Simulation summary

Th2FeReB8 (#38) by optB86b-vdW => net magnetic moment μ 0.14 μB per atom
NiO (#225) by vdW-DF-cx (remark: not the ground state) => net magnetic moment μ 0.75 μB per atom
(1 1 0)-oriented RuFe2Ni surface (#123), 6.3 Å thick layer by GGA-PBE => net magnetic moment μ 1.86 μB per atom
(11-20)-oriented FePd surface (#166), 5.4 Å thick layer by GGA-PBE => net magnetic moment μ 1.66 μB per atom
γ′-Ni3Al (Pm-3m), (111) surface, 8.1 Å film by optB88-vdW => net magnetic moment μ 0.17 μB per atom
(11-20)-oriented FeCo2Ni4 surface (#166), 6.1 Å thick layer by GGA-PBEsol => net magnetic moment μ 1.31 μB per atom
(0 1 0)-oriented FeNiB surface (#46), 10.0 Å thick layer by GGA-PBEsol => net magnetic moment μ 0.83 μB per atom
(0 0 1)-oriented MnZnTe2 surface (#58), 8.3 Å thick layer by LDA => net magnetic moment μ 1.09 μB per atom
TiBr3 (#148) by LDA => net magnetic moment μ 0.25 μB per atom
TiFeI6 (#146), 2D sheet, 2 layers thick by LDA (remark: doubtful) => net magnetic moment μ 0.50 μB per atom
PdCo3Ni3AgIn4 (#6) by r²SCAN => net magnetic moment μ 0.49 μB per atom
Ni (Fm-3m), (110) surface, 14.7 Å film by revPBE => net magnetic moment μ 0.66 μB per atom